Simulation summary

* In3GaTe2Se2 (space group R3m), +0.75% shear strain between [1-100] and [11-20]: rVV10 E_strained − E_unstrained 0.106 meV per atom, tangential stress 0.139 GPa
* HgZnSTe (space group I212121), +0.75% uniaxial strain along [001]: DFT (LDA) E_strained − E_unstrained 0.166 meV per atom, uniaxial stress (+ tensile, − compressive) 0.278 GPa
* stannite copper zinc germanium selenide, uniaxial strain ∥ [100]: -1.2%: DFT (LDA) E_strained − E_unstrained 0.491 meV per atom, uniaxial stress (+ tensile, − compressive) -0.621 GPa
* SrAl2S4 (space group I422), +0.8% biaxial strain in the (110) plane: DFT (r2SCAN) E_strained − E_unstrained 0.945 meV per atom, mean in-plane stress σ∥ (positive = tensile) 0.791 GPa
* InAlPAs (space group Pmm2), +3% biaxial strain in the (001) plane: rSCAN E_strained − E_unstrained 13.39 meV per atom, mean in-plane stress σ∥ (positive = tensile) 2.889 GPa
* B3 aluminum arsenide, (111) biaxial strain, ε∥ = +1%, ε⊥ = 0: DFT (PBEsol) E_strained − E_unstrained 2.447 meV per atom, mean in-plane stress σ∥ (positive = tensile) 1.712 GPa
* monoclinic AlInSc₂N₄ (space group P2/m), uniaxial strain ∥ [100]: +2.4%: DFT (r2SCAN) E_strained − E_unstrained 6.052 meV per atom, uniaxial stress (+ tensile, − compressive) 7.351 GPa
* rhombohedral AlInO₃ (space group R3m), -3.6% (11-20) biaxial strain: DFT (PBEsol) E_strained − E_unstrained 27.10 meV per atom, mean in-plane stress σ∥ (positive = tensile) -10.54 GPa
* rhombohedral Al₅P₂As₂Bi (space group R3m), -1.5% (0001) biaxial strain: hybrid DFT (HSE06) E_strained − E_unstrained 5.518 meV per atom, mean in-plane stress σ∥ (positive = tensile) -2.456 GPa
* orthorhombic ordered In₀.₂Al₀.₈P (space group Imm2), shear strain of +4.5% between the [100] and [001] directions: MACE-MPA-0 (machine-learned potential) E_strained − E_unstrained 7.857 meV per atom, tangential stress 2.559 GPa
* monoclinic strontium dialuminate (space group C2/c), uniaxial strain ∥ [010]: -1%: SevenNet-0 (machine-learned potential) E_strained − E_unstrained 0.645 meV per atom, uniaxial stress (+ tensile, − compressive) -1.522 GPa
* hexagonal zinc telluride (space group P6₃mc), +1.2% (10-10) biaxial strain: vdW-DF3-opt1 E_strained − E_unstrained 1.714 meV per atom, mean in-plane stress σ∥ (positive = tensile) 1.098 GPa